DFT results

When Co4Ni3Pt in R-3m, #166 is calculated with r2SCAN, the formation energy from the elements is -0.01 eV/atom. We ran HSE06 on MgPtO3 in P6_322, #182 and found that its formation energy from the elements is -1.23 eV/atom. When Cs2InAsCl6 in Fm-3m is calculated with r²SCAN+rVV10, the formation energy from the elements is -1.54 eV/atom. When Tl2FeSe2 in C2/m, #12 is calculated with r2SCAN, the formation energy from the elements is -0.42 eV/atom. When magnesium tellurite (MgTeO3) in R-3, #148 is calculated with r²SCAN+rVV10, the formation energy from the elements is -1.94 eV/atom. When LuCuOSe in P4/nmm, #129 is calculated with r²SCAN+rVV10, the formation energy from the elements is -2.15 eV/atom. We ran r²SCAN+rVV10 on KBi in P21/c and found that its formation energy from the elements is -0.48 eV/atom. We ran r2SCAN on LuScB4 in P6/mmm, #191 and found that its formation energy from the elements is -0.83 eV/atom. We ran r²SCAN+U on nickelous carbonate (NiCO3) in P6_322, #182 and found that its formation energy from the elements is -1.42 eV/atom. Experiment gives NiCO3 (hexagonal, R-3c) a formation enthalpy of -696.2 kJ/mol (298 K). We ran optB86b-vdW on aluminium oxide hydroxide (AlO(OH)) in R3m, #160 and found that its formation energy from the elements is -2.42 eV/atom. Experiment gives AlO(OH) (boehmite, Cmcm) a formation enthalpy of -1000 kJ/mol (298 K). When FeHfTaO6 in P4_2nm, #102 is calculated with PBE, the formation energy from the elements is -2.55 eV/atom. We ran r2SCAN on LiCaBN2 in P4/nmm and found that its formation energy from the elements is -1.18 eV/atom. When SrCu4Sn2 in I4/mcm, #140 is calculated with r2SCAN, the formation energy from the elements is -0.23 eV/atom. We ran r2SCAN on UIr3B2 in P6/mmm, #191 and found that its formation energy from the elements is -0.61 eV/atom. When LuAu2 in I4/mmm is calculated with PBE, the formation energy from the elements is -0.86 eV/atom. We ran PBE0 on elpasolite dipotassium sodium aluminum hexafluoride and found that its formation energy from the elements is -3.34 eV/atom. We ran r2SCAN on KZn(BH4)3 in R3, #146 and found that its formation energy from the elements is -0.20 eV/atom. When Mn4FeCo2 in R-3m is calculated with r2SCAN, the formation energy from the elements is 0.06 eV/atom. When ZrFe3CoP2 in Amm2, #38 is calculated with r2SCAN, the formation energy from the elements is -0.66 eV/atom. When Lu3Cr2F15 in R-3m, #166 is calculated with r²SCAN+U, the formation energy from the elements is -3.82 eV/atom. We ran r²SCAN+rVV10 on NaMnCd3P3 in R3m, #160 and found that its formation energy from the elements is -0.31 eV/atom. When face-centered cubic titanium is calculated with optB86b-vdW, the formation energy from the elements is 0.07 eV/atom. When YTaWB6 in P6mm, #183 is calculated with PBE, the formation energy from the elements is -0.53 eV/atom. When FrPbI3 in Cmcm is calculated with r²SCAN+rVV10, the formation energy from the elements is -1.16 eV/atom.